Simulation summary

Formula & Space group & Case & Functional & Remark & Result \\
\hline
amorphous Si$_{3}$N$_{4}$ with 4.3 NH$_{2}$ and 4.3 NH per 100 Å² of surface & - & reaction N-H* + Zr(NMe2)4 → N-Zr(NMe2)3* + HNMe2 (Zr(NMe2)4 = tetrakis(dimethylamido)zirconium), surface cell area 1.16 nm², p = 10 Pa & transition-state theory on optB88-vdW//r2SCAN+rVV10 & r2SCAN+rVV10 missed its lab check on sticking probabilities; crowded by its periodic images; includes a surface proton's move; its edge-sharing tetrahedra may be unusually reactive; one patch of a glass that a learned potential made; the slab has a lower form & log10 of the reverse rate constant in s⁻¹ at 250 °C 12.7 \\
the reaction Co(tmeda)(C2H5)Cl* → Co(tmeda)(C2H4)Cl* + H* on Al/Co-terminated CoAl(110) & - & tmeda: tetramethylethylenediamine & optB88-vdW//rev-vdW-DF2 & this method puts whole depositions too far uphill; the program warned about an electronic state; a pose with a barely broken bond is lower & reaction energy relative to isolated adsorbed species, without coadsorbate interactions -1.07 eV \\
gas-phase dissociation GeMe3(iPr) → GeMe3 + iPr & - & - & B2GP-PLYP-D3(BJ)//ωB97X-D3(BJ) & not checked against measurements & 0 K bond dissociation energy 3.14 eV \\
tetragonal NbP (niobium monophosphide) & I4$_{1}$md, no. 109 & freestanding (100) thin film (t = 0.5 nm), thickness 3 ML, temperature 300 K, current direction [001] & RPBE on rescaled r2SCAN geometries & not checked against measurements; functionals differ widely on its moments & Sharvin conductance per width G$_{Sh}$/W at a Fermi-level offset of -0.2 eV 1.72 G₀/nm; Sharvin conductance per width G$_{Sh}$/W at a Fermi-level offset of -0.1 eV 1.36 G₀/nm; Sharvin conductance per width G$_{Sh}$/W at a Fermi-level offset of +0.1 eV 1.32 G₀/nm; Sharvin conductance per width G$_{Sh}$/W at a Fermi-level offset of +0.2 eV 1.30 G₀/nm \\
amorphous SiO$_{2}$ with 4.1×10¹⁴ OH/cm² & - & reaction O-[C2H6ClSi]* + MoO2Cl2 → O-MoOCl2(O[C2H6ClSi])* at a full inhibitor layer of dichlorodimethylsilane (bound by SiMe2Cl2 + H* → SiC2H6Cl* + HCl; 2.8 per nm²), surface cell area 1.45 nm², p = 10 Pa & transition-state theory on r2SCAN+rVV10 & not checked against measurements; one patch of a glass that a learned potential made; the product can fall back, so it assumes a further step that takes 1 s; the slab has a lower form; with estimated vibrations & log10 of net reaction events per site per second at 250 °C, disregarding competing reactions -11.9; log10 of net reaction events per site per second at 400 °C, disregarding competing reactions -11.2; log10 of net reaction events per site per second at 550 °C, disregarding competing reactions -11.7 \\
regular O site near the interface between amorphous InGaZn$_{4}$O$_{7}$ and amorphous HfO$_{2}$ on top of it & - & 3.7 Å into the amorphous HfO2 from interface 1, total charge +1, reaction: O-H → H on another O, sought towards the channel's middle & HSE06 + transition-state theory with a kT/h prefactor & one path at one site in one model; may include a change elsewhere in the stack; not checked against measurements & log10 of the ZPE-corrected forward rate constant in s⁻¹ at 125 °C 6.3; log10 of the ZPE-corrected forward rate constant in s⁻¹ at 400 °C 9.2 \\
freestanding (101)-oriented tetragonal Hf$_{0.5}$Zr$_{0.5}$O$_{2}$ (P42/nmc) thin film with a thickness of 5 cation layers & - & top and bottom each with 4 extra O as peroxide per 45 Å² cell, alternating atomic layers of Hf and Zr, (hkl) in the 3.6 × 3.6 × 5.2 Å setting & one-shot HSE06 on r2SCAN+rVV10 orbitals and geometries & not checked against measurements; it may have no barrier to the lower form; only metastable; the k-mesh can miss a band edge & ionisation potential referenced to the higher of the two faces' vacuum levels 8.55 eV; ionisation energy on the lower-vacuum-level side 8.09 eV; χ (face with higher E$_{vac}$) 4.03 eV; E$_{EA}$ on the low-vacuum-level side of the slab 3.57 eV; calculated band-gap energy (counting any surface states) 4.52 eV \\
the gas-phase dissociative electron attachment e⁻ + CHFBr2 → CHFBr⁻ + Br & - & - & ωB97M-V//ωB97X-D3(BJ) & not checked against measurements & 0 K thermochemical limit for the reaction 1.33 eV \\